| Compound | Space group | Case | Method | Remark | Result |
|---|---|---|---|---|---|
| L12 FeNi3 | Pm-3m | - | G₀W₀@PBEsol | - | G0W0/PBEsol hot-electron lifetime at 2 eV 3.4 fs; inelastic mean free path λ for electrons at 2 eV from one-shot GW with a PBEsol starting point 3.3 nm; inelastic mean free path λ for electrons at 5 eV from one-shot GW with a PBEsol starting point 1.5 nm; hole lifetime at 2 eV (G0W0 on PBEsol) 2.5 fs; hot-hole inelastic scattering length at 2 eV by G0W0 starting from PBEsol 0.5 nm; ratio of majority-spin to minority-spin electron inelastic mean free paths at 2 eV (G0W0 on PBEsol) 10.37 |
| CuV2O6 (copper vanadium oxide) | P-1, no. 2 | - | r²SCAN | - | mean atomic volume 12.3 Å^3/atom |
| Y2SiTe | R-3m | - | r²SCAN | - | formation energy from the elements -1.30 eV per atom |
| TlGe3SbTe5 | R3m, no. 160 | - | r2SCAN+rVV10 | - | mean atomic volume 29.3 Å^3/atom |
| NiSnF4 (nickel tin fluoride) | P-1, no. 2 | start: r²SCAN | G₀W₀@r2SCAN | - | Eg (G0W0/r2SCAN) 5.87 eV; smallest same-spin direct gap from G0W0 on top of r²SCAN 5.87 eV; exchange splitting of the conduction band minimum from G0W0 on top of r2SCAN 0.00 eV; VBM spin splitting from G0W0 with an r2SCAN starting point 0.00 eV |
| ScTiGe4 (scandium titanium germanide) | Amm2, no. 38 | (104) slab | r²SCAN | - | surface energy 1.23 J/m2 |
| SrVS3 (strontium vanadium sulfide) | Cmc21, no. 36 | (021) slab | r²SCAN | may be polar | surface energy 0.32 J/m2 |
| Lu3TaO7 (lutetium tantalum oxide) | C2221, no. 20 | gap: HSE06, wavelength: 1460, pitch: 656, height: 1168 | Meep, on r2SCAN with the gap of HSE06 | - | efficiency η of a metalens zone (λ = 1460 nm) 54.2 % |
| FePd5 | Cmmm | (131) surface | r²SCAN | - | electron work function 4.97 eV |
| Sn3Te4 (tin telluride) | R-3m, no. 166 | (0001) slab | PBEsol | - | electron work function 4.90 eV |
| Tb5As4S | I4/m, no. 87 | - | r²SCAN | 4f moments left out | net magnetization 0.00 Bohr magnetons per atom |
| Y5HfN5 | C2/m | - | r²SCAN | - | net magnetization 0.00 Bohr magnetons per atom |
| BaSr2IrO5 (barium strontium iridium oxide) | Immm, no. 71 | - | r²SCAN | the magnetic order is undecided | net magnetization 0.00 Bohr magnetons per atom |
| O'3-NaNiO2 | C2/m, no. 12 | temperature: 300, grain: 1 | Boltzmann equation in r2SCAN+U | without scattering by spins | average lattice thermal conductivity at 300 K from the Boltzmann transport equation with r2SCAN+U 17.29 W m⁻¹ K⁻¹; r2SCAN+U BTE phonon thermal conductivity κph in the direction of poorest heat conduction at 300 K 8.35 W m⁻¹ K⁻¹; lattice thermal conductivity anisotropy κ_max/κ_min at 300 K (r2SCAN+U, BTE) 3.62; mean LTC in 1 nm grains at 300 K from Boltzmann transport calculations using r2SCAN with a Hubbard U correction 1.68 W m⁻¹ K⁻¹ |
| defect chalcopyrite CdIn2Te4 | I-4, no. 82 | - | AMSET without the carriers' screening of phonons (r2SCAN's bands fitted to HSE06's, with spin-orbit coupling) | - | polar optical phonon (POP) fraction of intrinsic electron scattering at 900 K 92 %; n-type power factor anisotropy at 900 K (AMSET, best-axis peak over worst-axis value at the same doping) 3.1; n-type PF_max at 900 K (AMSET, best axis) 24.0 μW/(cm K²); electrical conductivity σ calculated with AMSET for 10¹⁹ cm⁻³ electron doping at 900 K 67 S/cm; AMSET carrier mobility at an n-type doping level of 10¹⁹ cm⁻³ and T = 900 K 42 cm² V⁻¹ s⁻¹ |
| BaNd2ZnS5 (barium neodymium zinc sulfide) | I4/mcm, no. 140 | (101) slab | r²SCAN | - | surface energy 0.70 J/m2 |